First-principles data

DFT-r2SCAN gives CaZn4Al (Cmmm) a hyperbolic bandwidth of 0.00 eV, a CIE 1976 a,b chroma of 1, a lightness L* of 86, an a* (+ red, − green) of -1, a b* of -1 and a lowest of the three principal plasma energies of 5.71 eV.
r2SCAN+rVV10 gives AgHg2Te2I (Imm2) a theoretical smallest direct gap of 0.42 eV.
DFT-HSE06 predicts that LiCuGeS₃ (Cmc2₁, orthorhombic) has a theoretical band gap of 0.6 eV.
DFT-r2SCAN gives K4CdP2 (R-3m) a magnetic moment per atom of 0.0 Bohr magnetons per atom.